Computed values

KLaFeBiO$_6$ (F$\bar{4}$3m, #216) (with the lattice vectors of KLaFeNbO$_6$) was studied in DFT (PBEsol), where its net magnetization equals 0.26 μ_B/atom.
SnGe$_3$Se$_2$S$_2$ (Pm, #6) (+3% biaxial strain in (001), no Poisson relaxation) was studied in PW91, where its hole eff. mass (directional harmonic avg.) equals 0.627 m_e.